CCSD(T)//ωB97X-D3(BJ) run on the gas-phase dissociative ionization e⁻ + HNCO → CO⁺ + NH + 2 e⁻, parent molecule: isocyanic acid finished: thermochemical threshold energy at 0 K = 17.62 eV
HSE06 on r2SCAN geometries run on amorphous indium gallium zinc oxide with an atomic ratio of In:Ga:Zn = 3:1:2, O atom (neighbours Zn at 2.04 Å (which has 5 O), In at 2.06 Å (4 O), In at 2.09 Å (6 O); 2.65 Å from the defect) at an O vacancy (charge +1; the missing O was bonded to 1 In, 1 Ga and 2 Zn; nearest metals Ga at 1.8 Å, In at 2.0 Å, Zn at 2.6 Å, Zn at 2.8 Å and Zn at 2.9 Å) (remark: a learned potential made the glass; the structure isn't a minimum in HSE06; this form is never the stable one in HSE06) finished: net s spin on the atom (in its PAW sphere) = 0.008 electrons, net p spin on the atom (in its PAW sphere) = 0.107 electrons
rev-vdW-DF2 run on SiH2F* on Si-terminated IrSi(011) (setting with b < a < c) (remark: some starts fell apart, so it may be short-lived) finished: shortest bond from adsorbate Si to surface Ir = 2.33 Å, shortest bond from adsorbate H to surface Ir = 1.70 Å, F-Si bond length within the adsorbate = 1.61 Å, longest Si-H bond length within the adsorbate = 1.85 Å
RPBE run on Rh(111) with 25% of its top-layer atoms replaced by Sn (remark: the added element's arrangement is assumed) finished: work function = 4.59 eV
ωB97M-V//r2SCAN+rVV10 run on acetylacetone (enol) adsorbed on GaN(0001), with OH on three in four of the top Ga atoms and H2O on the rest, intact molecule, surface coverage 0.95 nm^-2 (remark: not checked against measurements; the slab has an unscreened polarization field; the surface is metastable, as it has a lower form) finished: adsorption energy (negative if bound) = -0.72 eV
r2SCAN-D4//PBE0-D3(BJ) run on gas-phase reaction AlMe2(OiPr) + H2O → AlMe(OH)(OiPr) + CH4 (remark: not checked against measurements) finished: reaction enthalpy at 298 K = -142.0 kJ/mol
DD-r2SCAN run on baddeleyite (ZrO2), Zr-site Ta (Ta_Zr), ground-state structure at each charge state q (remark: not checked against measurements) finished: lowest principal value of the elastic dipole (positive if it expands the crystal) (charge +1, Fermi level at the valence band top) = -9.3 eV, middle principal value of the elastic dipole (positive if it expands the crystal) (charge +1, Fermi level at the valence band top) = -5.4 eV, highest principal value of the elastic dipole (positive if it expands the crystal) (charge +1, Fermi level at the valence band top) = -3.5 eV
CCSD(T)//ωB97X-D3(BJ) run on gas-phase dissociative ionization e⁻ + EtCOMe → CH3CHC(O)CH3⁺ (rearranged) + H + 2 e⁻, parent molecule: 2-butanone finished: thermochemical threshold energy at 0 K = 10.84 eV
HSE06 on r2SCAN geometries run on amorphous Ga2O3, O atom (bonded to 3 Ga at 1.88 to 1.96 Å), defect-free, quenched sample 2 (remark: such values missed their lab check; a learned potential made the glass) finished: quadrupole coupling C_Q of ¹⁷O = 5.71 MHz
r2SCAN molecular dynamics run on chlorinated monoclinic HfO2(-111), with 2.3 terminal Cl and 6.9 bridging Cl per nm², one impact of a neutral 25 eV Ar atom, incident along the normal, aimed at a point 0.1 Å from the highest atom, which is Cl, on a line that passes 0.07 Å from Cl 2.1 Å above the top and 0.70 Å from Hf 0.2 Å below the top, slab at 0 K, depths below the host's highest atom, negative above it (remark: one trajectory, not a mean) finished: gain in potential energy (at 1.2 fs) = 0.00 eV, gain in potential energy (at 7.1 fs) = 0.10 eV, gain in potential energy (at 13.1 fs) = 1.27 eV, gain in potential energy (at 19.4 fs) = 7.65 eV, gain in potential energy (at 24.4 fs) = 12.82 eV, gain in potential energy (at 39.8 fs) = 8.97 eV
binary-encounter-Bethe (BEB) theory on Hartree-Fock orbitals with an ωB97M-V threshold run on gaseous VCl3(SH), name: trichloro(sulfanyl)vanadium (remark: not checked against measurements; its ionization threshold is unsure; Hartree-Fock's electronic state may differ from DFT's) finished: peak total electron-impact ionization cross section = 15.2 Å², electron energy at the peak of the ionization cross section = 73 eV
r2SCAN+rVV10 run on polar Pca2₁ phase of ZrO2 with 3.12 cat.% Ba and compensating vacancies on 1.56% of O sites, (111) thin film under +3% biaxial strain, one quasirandom Zr31BaO63 supercell (remark: not checked against measurements) finished: mean static permittivity (at fixed strain) = 30.8, static permittivity normal to the film (at fixed strain) = 29.5, mean optical permittivity = 4.99, static permittivity along the long axis a (at fixed strain) = 23.3, static permittivity along b (at fixed strain) = 31.8, static permittivity along the polar axis c (at fixed strain) = 37.2
RPBE//r2SCAN+rVV10 run on fluorinated α-phase Al2O3(0001) with 15.3 F per square nanometre, ligand transfer F* + Hacac → acac* + HF, which hands acac to a top Al atom (originally bonded to 3 O and 3 F), in-plane supercell area: 1.37 nm2 (remark: not checked against measurements; a surface atom is also pulled from its site) finished: reaction energy (from the separated reactants to the adsorbed products, before desorption) = 2.00 eV
PBEsol run on C at the Cu(111)/TiN(111) coincidence interface with Ti-terminated TiN, A = 0.66 nm² per solute, coincidence lattice of 4:3 surface meshes, azimuthal rotation 30°, TiN strained by -2.4% and -2.4% (remark: the same calculation in r2SCAN missed its lab check; an idealized interface, with no sites tried inside the TiN; the conductor would break within itself first) finished: Rice-Wang change in the work of separation per solute atom (negative if embrittling) (solute on the Cu fracture surface) = 1.92 eV
PBE0-D3(BJ) run on gas-phase reaction PFCl2 → PCl2 + F finished: P-F distance to the leaving ligand in the reactant = 1.582 Å, total Wiberg-Mayer bond order to the leaving ligand = 0.71, relaxed force constant of the bond that breaks = 484 N/m, Bader charge on the leaving ligand in the reactant = -0.81 e, electronic dissociation energy to unrelaxed fragments = 475 kJ/mol
r2SCAN + a Boltzmann size-effect model run on W2CoB2 (space group Immm, orthorhombic), (010) surface orientation, in-plane transport direction orthogonal to [100], no grain boundaries, purely diffuse surface scattering (remark: not checked against measurements; its bulk resistivity comes from a calculation that missed its lab check) finished: square-wire resistivity at 295 K (5 nm wide) = 58.8 μΩ cm, square-wire resistivity at 295 K (10 nm wide) = 41.0 μΩ cm, square-wire resistivity at 295 K (20 nm wide) = 32.4 μΩ cm
B2GP-PLYP-D3(BJ)//ωB97X-D3(BJ) run on gas-phase dissociation Nb(NtBu)F → NbF + NtBu (remark: not checked against measurements) finished: bond dissociation energy at 0 K = 5.73 eV
LAK with a full core hole on r2SCAN geometries run on amorphous In-Ga-Zn oxide (In:Ga:Zn = 5:1:3), O atom (neighbours Ga at 1.80 Å (which has 4 O), In at 2.15 Å (6 O), In at 2.19 Å (6 O)), defect-free, quenched sample 1, 1 eV broadening, energy scale calibrated to ZnO's measured peak (remark: not checked against measurements; a learned potential made the glass) finished: peak cross-section of the O K-edge absorption (1st of 2 peaks) = 1.32 Mb, peak cross-section of the O K-edge absorption (2nd of 2 peaks) = 0.71 Mb
r2SCAN-D4//PBE0-D3(BJ) run on gas-phase reaction SbH2(tBu) → SbH + isobutane (remark: not checked against measurements) finished: reaction enthalpy at 298 K = 59.3 kJ/mol
RPBE on rescaled r2SCAN geometries run on TiSi2 (space group Fddd, orthorhombic), V_Ti–O complex, oxygen with 2 Si in its first coordination shell (remark: not checked against measurements) finished: binding energy of interstitial O to the vacancy (positive if they attract, without zero-point energy) = 1.54 eV, binding energy of interstitial O to the vacancy (positive if they attract, with zero-point energy from r2SCAN) = 1.54 eV
LDA on r2SCAN+rVV10 geometries run on M-phase (P21/c) Hf0.5Zr0.5O2 (-101) film with 8 layers of metal ions and vacuum on both sides, Hf and Zr on alternating planes, each surface covered with 3 HCl per 35 Å² cell (remark: not checked against measurements) finished: surface energy (mean of both faces, relative to the crystal and free HCl at 0 K) = -0.61 J/m2, energy relative to the bulk monoclinic (P21/c) phase and free HCl at 0 K = -166.3 meV per cation, energy change from the bare film (per HCl taken up, negative if favorable) = -1.594 eV
r2SCAN+rVV10 run on otherwise bare Si(001)-2×1 with a single-atomic-layer Ge termination, reaction PH2* → PH* + H* (decomposition of an adsorbed fragment; the group's H moves to a surface Ge atom that is two bonds from its site, and its P atom bonds to a surface Ge atom that is two bonds from its site) at the two atoms of one dimer (Ge-PH2 and Ge-H), 2.36 nm² simulation cell (remark: a state with two lone dangling bonds may have a lower, spin-polarized form) finished: zero-point correction to the reaction energy = -0.01 eV
B2GP-PLYP-D3(BJ)//ωB97X-D3(BJ) run on gas-phase dissociative ionization e⁻ + AsH2(OSiMe3) → AsH2 + OSiMe3⁺ (rearranged) + 2 e⁻ (remark: not checked against measurements) finished: thermochemical threshold energy at 0 K = 9.40 eV
r2SCAN+rVV10 run on 4-atom ruthenium cluster supported on monolayer SnS2 in the 1T phase, lowest-energy isomer identified, without surface reaction (remark: this method missed its lab check; rests on an intact structure that is metastable against reacting with the surface; the flat form isn't level) finished: binding energy per atom against isolated adatoms (positive if bound) = 0.30 eV, energy per atom relative to the bulk metal = 1.57 eV, binding energy per atom against free atoms (positive if bound) = 5.10 eV
RPBE ΔSCF on r2SCAN+rVV10 geometries run on bare, unpassivated (110) NiAl, Cl atom (bonded to Ni and 2 Al of the surface; one of 2 alike) of reacted Cl2 (split into 2 × Cl (on Al and Ni)), surface coverage 1.08 nm⁻² (remark: not checked against measurements; other products may be lower) finished: core-level Cl 2p3/2 binding-energy shift (relative to Cl bonded to Cl in gaseous Cl2, after adding the adsorbate-free surface's work function) = -4.44 eV
r2SCAN+rVV10 run on bare W(110), reaction RuCp2 → C10H9Ru* + H* (by C-H scission; RuCp2 = bis(cyclopentadienyl)ruthenium), 1.13 nm² cell (remark: not checked against measurements) finished: reaction energy (from the separated reactants to the adsorbed products) = -4.41 eV
ωB97M-V/C-PCM//B3LYP-D4 run on reaction in water of the OH⁻ anion with the silicon nitride model compound Si(NH2)2F-NHSiH3 to break the Si–N bond, associative attack at 1 molar etchant, with 3 more water molecules included explicitly (remark: this method missed its lab check; ωB97M-V's Si-N barriers are far below those from measured etch rates) finished: Gibbs energy barrier at 25 °C (largest rise from the reactants or any minimum reached first) = 50.8 kJ/mol, log10 of the Eyring rate per bond in s⁻¹ (25 °C, 1 mol/L of etchant) = 3.9
r2SCAN run on layered hexagonal GaN doped with 33.3 cat% La, held flat, lattice-matched in plane to wurtzite (0001), biaxially strained by +2%, one SQS supercell (Ga32La16N48) (remark: the same calculation in HSE06 missed its lab check) finished: computed band gap (counting any defect levels) = 1.33 eV
ωB97M-V/SMD//B3LYP-D4 with no outer waters run on [Cu(CH2N5)(H2O)] species in an aqueous medium, linear, singlet, ligand bound by 1 ring N; ligand, in any protonation state: 5-aminotetrazolate finished: Wiberg bond order from Cu to the ligand's ring N = 0.32, Wiberg bond order from Cu to water = 0.19
optB88-vdW//rev-vdW-DF2 run on reaction Ru(C6H6)(tmm)(g) + 2 N2H4(g) → Ru(s) + C6H6(g) + 4 HCN(g) + 5 H2(g), tmm: trimethylenemethane (remark: this method missed its lab check, putting depositions too far uphill) finished: electronic reaction energy = 2.69 eV, reaction free energy with each gas at 1 bar (200 °C) = -3.30 eV, reaction free energy with each gas at 1 bar (300 °C) = -4.27 eV, reaction free energy with each gas at 1 bar (400 °C) = -5.25 eV
PBEsol run on Ir_6 supported on β-Si3N4 (10-10) with 4.5 NH2 per nm² and 4.5 NH per nm², lowest-energy isomer identified, without surface reaction (remark: the same calculation in r2SCAN+rVV10 missed its lab check; may include a change of the surface itself; an atom lies within the surface; rests on an intact structure that is metastable against reacting with the surface) finished: energy to split into adsorbed clusters of 4 and 2 atoms = 3.91 eV, energy to split into adsorbed clusters of 3 and 3 atoms = 4.36 eV
B2GP-PLYP-D3(BJ)//ωB97X-D3(BJ) run on production of CF3⁻ plus Si(CF3)2 by dissociative attachment of a free electron to vapor-phase Si(CF3)3 (remark: not checked against measurements) finished: thermochemical threshold energy at 0 K = 0.62 eV